Calculated properties

| crystal | symmetry | case | theory | result |
|---|---|---|---|---|
| LiO₂RbZn | C2/m | - | GGA-PBEsol | computed bandgap 2.2 eV |
| Fe₇Ga | I4/mmm | biaxially strained by +3% in the (110) plane, cell otherwise fixed | r2SCAN+rVV10 | density of states within about 0.2 eV of the Fermi energy 0.589 states/eV per atom; spin polarization ratio near the Fermi energy -44.08 %; largest local spin magnetic moment μ_spin 2.794 Bohr magnetons; strain energy Es 21.62 meV per atom; average in-plane stress (tensile positive) 9.059 GPa |